Compound	Case	Theory	Remark	Result
4H polytype of SiC (P6₃mc) in which nitrogen occupies 1.56% of the carbon sites (7.6×10²⁰ dopants per cm³)	periodic supercell, dopant charge state q = 0, k site next to 4 Si, undoped r2SCAN cell parameters, site point group 3m, SOC not included	r²SCAN	not checked against measurements; another form is close in energy, and other methods may prefer it	shift of the valence band maximum on doping, referenced to the host atomic cores -0.026 eV; remaining spectral weight at the top of the valence band 97 %; percentage contribution of nitrogen to the valence band maximum (VBM) 0.4 %; ΔE<sub>C</sub> on doping (host-core aligned) -0.082 eV; unfolded weight at the conduction band edge E<sub>c</sub> 95 %; N share of the CB edge 1.9 %
Si3Ge (P-4m2) with Al on 12.5% of the Ge sites (1.5×10²¹ cm⁻³)	ordered alloy, periodic array of neutral dopants, at the undoped r2SCAN lattice, no spin-orbit coupling	r²SCAN	not checked against measurements	shift of the valence band maximum on doping, referenced to the host atomic cores 0.175 eV; remaining spectral weight at the top of the valence band 94 %; percentage contribution of aluminum to the valence band maximum (VBM) 4.3 %; ΔE<sub>C</sub> on doping (host-core aligned) 0.128 eV; unfolded weight at the conduction band edge E<sub>c</sub> 90 %; Al share of the CB edge 2.2 %